Simulation summary

formula, case, theory, remark, initial-state C 1s binding-energy shift caused by the defect (one atom 2.0 Å from the defect's centre) [eV], "initial-state C 1s binding-energy shift caused by the defect (one atom 2.1 Å from the defect's centre, the 3rd highest in value of 3 sorts there) [eV]", "initial-state C 1s binding-energy shift caused by the defect (one atom 2.1 Å from the defect's centre, the 2nd highest in value of 3 sorts there) [eV]", "initial-state C 1s binding-energy shift caused by the defect (one atom 2.1 Å from the defect's centre, the highest in value of 3 sorts there) [eV]", "initial-state Si 2p binding-energy shift caused by the defect (mean over 2 atoms 3.0 Å from the defect's centre, the 4th highest in value of 4 sorts there) [eV]", "initial-state Si 2p binding-energy shift caused by the defect (one atom 3.0 Å from the defect's centre, the 3rd highest in value of 4 sorts there) [eV]"
SiO2 on 4H-SiC(11-20), "Si vacancy (charge -3; spin moment 1 μB; 3.8 Å into the 4H-SiC from the interface; nearest its centre are C at 2.0 Å, C at 2.1 Å and C at 2.1 Å) in a stack", PBEsol on HSE06 geometries, atoms' shifts narrowly missed their lab check; one small model of the interface, -2.40, -2.80, -2.49, -1.24, -1.60, -1.49